{"compound": "Ba3Bi2TeO9", "space_group": "P-3c1", "method": "DFT (r2SCAN)", "distance to the next valence band [eV]": 0.10}
{"compound": "C20H24N8O6S6", "space_group": "P-1", "method": "r2SCAN+rVV10 shifted to the HSE06 gap", "calculated onset above band gap [eV]": 0.02, "onset of direct absorption at 10 per μm [eV]": 2.95, "direct absorption at 589 nm [per μm]": 0.00, "efficiency of an ideal solar cell 0.5 μm thick by direct absorption [%]": 13.2}
{"compound": "PbZn2(BO3)2", "space_group": "Pccn", "method": "DFT (r2SCAN)", "mean electron mass [electron masses]": 0.74}
{"compound": "Mg5Si3", "space_group": "P4/ncc", "method": "DFT (r2SCAN)", "interband ε2 (3 eV)": 27, "interband ε2 (5 eV)": 4.7}
{"compound": "NaLaCdBr6", "space_group": "P-31c", "method": "r2SCAN+rVV10", "nearest neighbours (Cd–Br) [Å]": 2.78, "nearest neighbours (La–Br) [Å]": 2.94, "nearest neighbours (Na–Br) [Å]": 2.96}
{"compound": "SmLuS3", "space_group": "Cmcm", "method": "DFT (r2SCAN)", "electron mass (along a) [m_e]": 0.38, "electron mass (along c) [m_e]": 0.68, "electron mass (along b) [m_e]": 0.72}
{"compound": "K2HgO2", "space_group": "I4/mmm", "method": "DFT (r2SCAN)", "calculated least direct gap [eV]": 2.70, "calculated band gap with spin-orbit coupling [eV]": 2.40}
{"compound": "Co2CrO5", "space_group": "C2/c", "method": "r2SCAN+U", "distance to the next valence band of its spin [eV]": 0.20}